DFT results

| crystal | space group | functional | result |
|---|---|---|---|
| AlAuTe₂ | P1 | r2SCAN+rVV10 | centroid of the occupied Te 5p PDOS (E_VBM = 0) -2.82 eV |
| cubic In₅AgS₈ | - | r²SCAN | centroid of the occupied S 3p PDOS (E_VBM = 0) -2.54 eV |
| In₂Zn₂S₅ | P6₃mc | r2SCAN+rVV10 | centroid of the occupied S 3p PDOS (E_VBM = 0) -3.48 eV |
| BaGeS₃ | P2₁/c | r2SCAN+rVV10 | centroid of the occupied S 3p PDOS (E_VBM = 0) -2.15 eV |